First-principles data

Q: What does r2SCAN ΔSCF give for Se incorporated on the P sublattice next to Mg incorporated on the In sublattice in InP (indium monophosphide) (charge 0, atom: Mg with 3 P at 2.49 Å and 1 Se at 2.63 Å, part of the defect) (remark: such values missed their lab check, which had only other elements; one k-point can split like atoms by about 0.3 eV; the frozen core may make Mg's shifts 10 to 20% too large)?
A: The core-level Mg 2p binding-energy shift (relative to Mg on In's site at charge -1) is 0.60 eV, the initial-state part of the Mg 2p shift (relative to Mg on In's site at charge -1) is 0.56 eV and the final-state (screening) part of the Mg 2p shift (relative to Mg on In's site at charge -1) is 0.04 eV.

Task: estimate the PBEsol ΔSCF on r2SCAN geometries result for Be on C's site next to Mg on C's site in C (Fd-3m) (charge -2, atom: Mg with 1 Be at 1.92 Å and 12 C at 1.92 to 2.60 Å, part of the defect) (remark: such values missed their lab check, which had only other elements; one k-point can split like atoms by about 0.3 eV; the frozen core may make Mg's shifts 10 to 20% too large).
Answer: core-level Mg 2p binding-energy shift (relative to Mg on C's site at charge -2) 1.20 eV

Q: What does r2SCAN ΔSCF give for Mg incorporated on the Ti sublattice next to F incorporated on the O sublattice in antiferrodistortive strontium titanium trioxide (charge -1, on the O site with 2 Ti at 1.96 Å and 4 Sr at 2.76 Å, atom: Mg with 5 O at 1.99 to 2.02 Å and 1 F at 2.00 Å, part of the defect) (remark: such values missed their lab check, which had only other elements; the frozen core may make Mg's shifts 10 to 20% too large)?
A: The core-level Mg 2p binding-energy shift (relative to Mg on Ti's site at charge -2) is 0.24 eV, the initial-state part of the Mg 2p shift (relative to Mg on Ti's site at charge -2) is 0.19 eV and the final-state (screening) part of the Mg 2p shift (relative to Mg on Ti's site at charge -2) is 0.05 eV.

Q: What does r2SCAN ΔSCF give for Mg on Si's site next to Mg on Si's site in beta-Si3N4 (P63/m) (charge -2, atom: Mg with 4 N at 1.92 to 2.04 Å, part of the defect) (remark: such values missed their lab check, which had only other elements; the frozen core may make Mg's shifts 10 to 20% too large)?
A: The core-level Mg 2p binding-energy shift (relative to Mg on Si's site at charge -2) is 0.55 eV, the initial-state part of the Mg 2p shift (relative to Mg on Si's site at charge -2) is 0.56 eV and the final-state (screening) part of the Mg 2p shift (relative to Mg on Si's site at charge -2) is -0.01 eV.